crystal & space group & system & theory & result \\
\hline
WReS$_4$ & P$\bar{6}$m2, no. 187 & at p = 4.5 GPa & PW91 & near-Fermi-level density of states (DOS, window half-width ≈ 0.2 eV) 0.535 states/eV per atom; largest local magnetic moment (spin contribution) 0.000 μ_B \\
Sn$_2$SSe & R$\bar{3}$m, no. 166 & - & DFT (LDA) & E$_{form}$ -0.4 eV per atom \\
ZnSe & P4/nmm, no. 129 & (001) in-plane biaxial strain of +3% & revPBE+D3(BJ) & strain energy 6.368 meV atom⁻¹; average of the two in-plane principal stresses (tension taken as positive) 1.638 GPa \\
VWSe$_2$Te$_2$ & P3m1, no. 156 & - & DFT (LDA) & near-Fermi-level density of states (DOS, window half-width ≈ 0.2 eV) 0.334 states/eV per atom; electron spin polarization in an energy window around E$_F$ -31.23 %; largest local magnetic moment (spin contribution) 0.830 μ_B \\
TiPt$_3$SSe$_7$ & P3m1, no. 156 & (11$\bar{2}$0) biaxial strain, ε$_∥$ = +2.4%, ε$_⊥$ = 0 & PBE+D3(BJ) & largest local magnetic moment (spin contribution) 0.082 μ_B; strain energy 8.980 meV atom⁻¹; average of the two in-plane principal stresses (tension taken as positive) 2.793 GPa \\
Cs2SnBr6 & Fm-3m & on the lattice of Cs2SnI6 & DFT-PBEsol & isotropic aggregate V$_P$ 0.950 km s⁻¹; transverse wave speed c$_T$ in a polycrystalline solid 0.519 km s⁻¹; θ$_D$^el 49.22 K \\
Hf2S3Se & P3m1 & - & PBE+D3(BJ) & ρ 6.545 g/cc; mean nearest-neighbour distance 2.558 Å; unit cell dimension a 3.631 Å; c 23.65 Å; mean Hf-site bond distance (CN = 6) 2.569 Å \\
WC-type NbN & - & (0001) in-plane biaxial strain of +0.5% & PET-MAD-S 1.6 (machine-learned potential) & strain energy 0.985 meV atom⁻¹; average of the two in-plane principal stresses (tension taken as positive) 2.878 GPa \\